First-principles data

Calculations on Ca4O3F2 (space group C2/m) with r2SCAN yield an effective mass of electrons of 0.56 mₑ.

With r2SCAN+rVV10, we obtain for a (010)-oriented surface of FeNb8 (space group Fmmm, orthorhombic) (9.7 Å thick film) an E_surf of 2.68 J m-2.